{"formula": "tetragonal Pb4SSe3", "sg": "P4/mmm", "case": "-4.5% uniaxial strain along [001]", "xc": "DFT (PBEsol)", "remark": "without LO-TO splitting", "highest zone-center phonon [cm⁻¹]": 223}
{"formula": "AgGaSSe", "case": "2D sheet, on the lattice of InGaSSe", "xc": "PET-OMat-S (machine-learned potential)", "remark": "without LO-TO splitting", "highest zone-center phonon [cm⁻¹]": 247}
{"formula": "tetragonal LaSc2S4Br", "sg": "P4/mmm", "xc": "MACE-MPA-0 (machine-learned potential)", "remark": "without LO-TO splitting", "highest zone-center phonon [cm⁻¹]": 256}
{"formula": "cubic thallium lead iodide", "sg": "Pm-3m", "xc": "DFT (PBE)", "remark": "without LO-TO splitting", "highest zone-center phonon [cm⁻¹]": 72}
{"formula": "normal spinel magnesium orthostannate", "sg": "Fd-3m", "xc": "MACE-MPA-0 (machine-learned potential)", "remark": "without LO-TO splitting", "highest zone-center phonon [cm⁻¹]": 673}
{"formula": "orthorhombic SnSi3", "sg": "Fmm2", "case": "+3.6% shear strain between [100] and [001]", "xc": "DFT (PBEsol)", "remark": "without LO-TO splitting", "highest zone-center phonon [cm⁻¹]": 474}
{"formula": "monoclinic GaAl3B2P6", "sg": "Cm", "xc": "PET-MAD-S 1.6 (machine-learned potential)", "remark": "without LO-TO splitting", "highest zone-center phonon [cm⁻¹]": 662}
{"formula": "ZrMoNi6", "sg": "Pmm2", "xc": "SevenNet-l3i5 (machine-learned potential)", "remark": "without LO-TO splitting", "highest zone-center phonon [cm⁻¹]": 258}